Relaxed structures from a DFT study of these cases:
- the reaction Co* + CH3CN(g) → Co(CH3CN)* at the added Co atom (originally bonded to 4 Cl) on CoCl2(10-14) with one added CoCl2 unit
- the reaction Co(CH3CN)* + 2 Cl* → CoCl2(CH3CN)(g) at the added Co atom (originally bonded to 4 Cl) on CoCl2(10-14) with one added CoCl2 unit
- the reaction Co* + 2 Cl* → CoCl2(g) at the added Co atom (originally bonded to 4 Cl) on CoCl2(10-14) with one added CoCl2 unit
- the reaction Co* + 2 Cl* + CH3CN(g) → CoCl2(CH3CN)(g) at the added Co atom (originally bonded to 4 Cl) on CoCl2(10-14) with one added CoCl2 unit
- the etch reaction CoCl2(s) + CH3CN(g) → CoCl2(CH3CN)(g) of bulk CoCl2 (R-3m)
- the added Co atom (originally bonded to 4 Cl) carrying 1 CH3CN on CoCl2(10-14) with one added CoCl2 unit

They can include metastable forms and reference structures, such as a clean host or a free molecule. Learned potentials proposed many of the starting structures, and made any amorphous part.

A slab (C2Cl50Co25H3N, net moment 75 μB), relaxed in r2SCAN+rVV10 with the first 18 atoms held:
81
Lattice="12.6963 0 0 4.9352 11.6979 0 0 0 30" pbc="T T F"
Cl 12.586 0.162 6.004
Cl 2.826 2.115 6
Cl 5.766 4.064 6.002
Cl 8.706 6.013 6.003
Cl 11.646 7.96 6.004
Cl 14.584 9.909 6.005
Cl 7.898 0.851 6.411
Cl 10.836 2.801 6.411
Cl 13.774 4.753 6.413
Cl 4.016 6.702 6.414
Cl 6.955 8.65 6.414
Cl 9.894 10.598 6.411
Co 10.335 0.365 6.519
Co 13.272 2.317 6.518
Co 3.514 4.268 6.518
Co 6.454 6.216 6.52
Co 9.395 8.165 6.52
Co 12.332 10.114 6.519
Co 7.798 1.007 8.824
Co 10.732 2.955 8.822
Co 13.668 4.919 8.828
Co 3.904 6.866 8.839
Co 6.84 8.812 8.821
Co 9.796 10.756 8.816
Cl 10.198 0.57 8.858
Cl 5.417 1.412 8.873
Cl 13.135 2.529 8.853
Cl 8.35 3.358 8.877
Cl 3.374 4.483 8.855
Cl 11.285 5.305 8.877
Cl 6.307 6.431 8.857
Cl 14.227 7.271 8.909
Cl 9.249 8.376 8.853
Cl 4.451 9.217 8.895
Cl 12.201 10.322 8.856
Cl 7.409 11.162 8.858
Cl 0.036 0.008 11.306
Cl 7.732 1.104 11.27
Co 5.358 1.504 11.319
Cl 2.958 1.942 11.287
Cl 10.664 3.043 11.269
Co 8.282 3.451 11.323
Cl 5.881 3.888 11.307
Cl 13.606 4.992 11.274
Co 11.22 5.387 11.325
Cl 8.809 5.828 11.306
Cl 3.848 6.958 11.294
Cl 11.739 7.758 11.284
Cl 6.787 8.907 11.259
Co 4.389 9.322 11.337
Cl 9.739 10.851 11.253
Co 7.363 11.253 11.287
Co 14.152 7.352 11.37
Cl 14.701 9.712 11.481
Co 12.667 0.186 13.649
Co 2.881 2.195 13.616
Co 5.784 4.116 13.646
Co 8.714 6.027 13.65
Co 11.628 8.011 13.611
Cl 5.259 1.667 13.747
Cl 8.179 3.597 13.747
Cl 11.103 5.533 13.733
Cl 4.385 9.485 13.744
Cl 7.327 11.399 13.701
Cl 13.99 7.416 13.792
Cl 10.364 0.531 14.031
Co 14.583 9.801 13.966
Cl 12.25 10.188 13.952
Cl 13.347 2.332 14.196
Cl 3.539 4.344 14.15
Cl 6.47 6.271 14.184
Cl 9.381 8.188 14.191
H 7.08 9.132 15.902
Co 10.8 0.133 16.301
Cl 14.714 9.802 16.315
N 4.919 11.285 16.471
C 5.879 10.66 16.603
C 7.052 9.842 16.733
H 7.952 10.457 16.694
Cl 10.148 1.72 17.568
H 7.019 9.295 17.676

A slab (C2Cl50Co25H3N, net moment 75 μB), relaxed in r2SCAN+rVV10 with the first 18 atoms held:
81
Lattice="12.6963 0 0 4.9352 11.6979 0 0 0 30" pbc="T T F"
Cl 12.586 0.162 6.004
Cl 2.826 2.115 6
Cl 5.766 4.064 6.002
Cl 8.706 6.013 6.003
Cl 11.646 7.96 6.004
Cl 14.584 9.909 6.005
Cl 7.898 0.851 6.411
Cl 10.836 2.801 6.411
Cl 13.774 4.753 6.413
Cl 4.016 6.702 6.414
Cl 6.955 8.65 6.414
Cl 9.894 10.598 6.411
Co 10.335 0.365 6.519
Co 13.272 2.317 6.518
Co 3.514 4.268 6.518
Co 6.454 6.216 6.52
Co 9.395 8.165 6.52
Co 12.332 10.114 6.519
Co 7.798 1.007 8.824
Co 10.731 2.956 8.822
Co 13.668 4.919 8.828
Co 3.904 6.866 8.839
Co 6.84 8.812 8.821
Co 9.797 10.755 8.816
Cl 10.198 0.57 8.858
Cl 5.417 1.411 8.873
Cl 13.135 2.529 8.853
Cl 8.35 3.359 8.877
Cl 3.374 4.483 8.855
Cl 11.285 5.305 8.877
Cl 6.307 6.431 8.857
Cl 14.227 7.271 8.909
Cl 9.249 8.376 8.853
Cl 4.451 9.217 8.896
Cl 12.201 10.322 8.856
Cl 7.409 11.162 8.856
Cl 0.035 0.007 11.305
Cl 7.732 1.104 11.27
Co 5.358 1.504 11.319
Cl 2.958 1.942 11.286
Cl 10.665 3.043 11.269
Co 8.283 3.451 11.324
Cl 5.882 3.888 11.308
Cl 13.606 4.993 11.274
Co 11.22 5.387 11.326
Cl 8.809 5.828 11.307
Cl 3.847 6.957 11.294
Cl 11.738 7.758 11.285
Cl 6.789 8.906 11.258
Co 4.391 9.32 11.338
Cl 9.739 10.851 11.253
Co 7.362 11.254 11.285
Co 14.151 7.354 11.369
Cl 14.702 9.712 11.481
Co 12.668 0.185 13.649
Co 2.882 2.196 13.616
Co 5.785 4.116 13.647
Co 11.629 8.011 13.613
Cl 5.26 1.667 13.747
Cl 8.18 3.597 13.748
Cl 11.104 5.533 13.734
Co 8.716 6.028 13.651
Cl 4.386 9.485 13.745
Cl 7.327 11.398 13.698
Cl 13.99 7.417 13.792
Cl 10.367 0.531 14.032
Co 14.583 9.802 13.965
Cl 12.25 10.188 13.954
Cl 3.54 4.345 14.15
Cl 13.349 2.332 14.196
Cl 6.472 6.271 14.186
Cl 9.382 8.188 14.195
H 6.994 9.024 16
Co 10.804 0.132 16.302
Cl 14.718 9.802 16.314
H 7.951 10.418 16.535
N 4.923 11.282 16.472
C 5.881 10.655 16.605
C 7.052 9.833 16.734
Cl 10.148 1.72 17.566
H 7.101 9.411 17.738

A slab (C2Cl50Co25H3N, net moment 75 μB), relaxed in r2SCAN+rVV10 with the first 18 atoms held:
81
Lattice="12.6963 0 0 4.9352 11.6979 0 0 0 30" pbc="T T F"
Cl 12.586 0.162 6.004
Cl 2.826 2.115 6
Cl 5.766 4.064 6.002
Cl 8.706 6.013 6.003
Cl 11.646 7.96 6.004
Cl 14.584 9.909 6.005
Cl 7.898 0.851 6.411
Cl 10.836 2.801 6.411
Cl 13.774 4.753 6.413
Cl 4.016 6.702 6.414
Cl 6.955 8.65 6.414
Cl 9.894 10.598 6.411
Co 10.335 0.365 6.519
Co 13.272 2.317 6.518
Co 3.514 4.268 6.518
Co 6.454 6.216 6.52
Co 9.395 8.165 6.52
Co 12.332 10.114 6.519
Co 7.797 1.007 8.823
Co 10.731 2.955 8.822
Co 13.668 4.918 8.828
Co 3.904 6.866 8.838
Co 6.84 8.812 8.822
Co 9.796 10.756 8.817
Cl 10.198 0.57 8.858
Cl 5.416 1.412 8.874
Cl 13.135 2.528 8.853
Cl 8.35 3.358 8.877
Cl 3.374 4.483 8.855
Cl 11.285 5.304 8.875
Cl 6.306 6.431 8.857
Cl 14.226 7.27 8.908
Cl 9.249 8.376 8.853
Cl 4.451 9.217 8.897
Cl 12.201 10.323 8.856
Cl 7.409 11.162 8.858
Cl 0.036 0.007 11.311
Cl 7.733 1.103 11.27
Co 5.358 1.504 11.32
Cl 2.958 1.943 11.291
Cl 10.665 3.044 11.269
Co 8.284 3.45 11.324
Cl 5.883 3.888 11.307
Cl 13.604 4.991 11.274
Co 11.218 5.389 11.323
Cl 8.807 5.827 11.306
Cl 3.848 6.956 11.293
Cl 11.739 7.758 11.283
Cl 6.789 8.907 11.259
Co 4.39 9.32 11.337
Cl 9.738 10.852 11.254
Co 7.362 11.255 11.287
Co 14.152 7.351 11.368
Cl 14.701 9.71 11.478
Co 2.88 2.191 13.622
Co 5.781 4.113 13.646
Co 11.628 8.009 13.611
Co 12.67 0.179 13.658
Cl 5.261 1.667 13.748
Cl 8.181 3.595 13.747
Cl 11.101 5.534 13.732
Co 8.71 6.025 13.65
Cl 4.387 9.482 13.744
Cl 7.33 11.399 13.703
Cl 13.99 7.414 13.79
Cl 10.365 0.529 14.025
Co 14.583 9.797 13.963
Cl 12.25 10.184 13.956
Cl 13.345 2.327 14.202
Cl 3.537 4.341 14.153
Cl 6.467 6.266 14.189
Cl 9.377 8.187 14.187
H 7.401 9.49 15.832
Co 10.803 0.132 16.292
Cl 14.721 9.8 16.311
N 4.919 11.264 16.468
C 5.849 10.602 16.634
C 6.984 9.741 16.81
H 6.667 8.824 17.311
H 7.748 10.239 17.407
Cl 10.19 1.733 17.561

A slab (C2Cl50Co25H3N, net moment 75 μB), relaxed in r2SCAN+rVV10 with the first 18 atoms held:
81
Lattice="12.6963 0 0 4.9352 11.6979 0 0 0 30" pbc="T T F"
Cl 12.586 0.162 6.004
Cl 2.826 2.115 6
Cl 5.766 4.064 6.002
Cl 8.706 6.013 6.003
Cl 11.646 7.96 6.004
Cl 14.584 9.909 6.005
Cl 7.898 0.851 6.411
Cl 10.836 2.801 6.411
Cl 13.774 4.753 6.413
Cl 4.016 6.702 6.414
Cl 6.955 8.65 6.414
Cl 9.894 10.598 6.411
Co 10.335 0.365 6.519
Co 13.272 2.317 6.518
Co 3.514 4.268 6.518
Co 6.454 6.216 6.52
Co 9.395 8.165 6.52
Co 12.332 10.114 6.519
Co 7.8 0.999 8.812
Co 10.737 2.949 8.814
Cl 8.351 3.355 8.848
Co 13.669 4.915 8.819
Co 3.908 6.876 8.841
Co 6.838 8.822 8.841
Co 9.782 10.758 8.821
Cl 10.204 0.564 8.858
Cl 5.417 1.407 8.859
Cl 13.138 2.523 8.855
Cl 3.377 4.489 8.853
Cl 11.285 5.302 8.859
Cl 6.307 6.441 8.859
Cl 14.229 7.27 8.891
Cl 9.242 8.38 8.855
Cl 4.46 9.226 8.928
Cl 12.192 10.319 8.855
Cl 7.397 11.163 8.899
Cl 7.74 1.103 11.248
Cl 10.661 3.046 11.25
Co 5.375 1.504 11.3
Cl 3 1.96 11.262
Co 8.286 3.451 11.281
Cl 5.895 3.902 11.27
Cl 13.597 4.993 11.258
Co 11.211 5.384 11.303
Cl 8.794 5.827 11.279
Cl 3.843 6.954 11.3
Co 14.144 7.343 11.341
Cl 11.724 7.748 11.255
Cl 6.793 8.916 11.304
Cl 9.734 10.857 11.266
Co 4.395 9.328 11.387
Cl 14.687 9.693 11.436
Co 7.358 11.272 11.355
Cl 4.986 11.689 11.443
Co 2.774 2.194 13.573
Co 5.734 4.097 13.591
Co 8.692 6.054 13.61
Co 11.579 8.008 13.575
Cl 5.293 1.689 13.727
Cl 8.194 3.585 13.71
Cl 11.071 5.537 13.724
Cl 10.224 0.501 13.848
Cl 13.95 7.4 13.768
Cl 4.312 9.467 13.795
Cl 7.355 11.494 13.8
Co 12.694 0.168 13.901
Cl 13.229 2.479 13.882
Co 14.549 9.765 13.888
Cl 12.213 10.181 13.908
Cl 9.341 8.201 14.146
Cl 3.514 4.3 14.194
Cl 6.461 6.196 14.245
Co 10.376 0.155 16.11
Cl 12.584 0.245 16.327
Cl 14.587 9.762 16.3
H 6.213 2.52 16.401
H 7.239 3.95 16.656
N 9.104 1.437 16.813
C 8.177 2.112 16.905
C 7.01 2.945 17.015
H 6.679 2.993 18.053
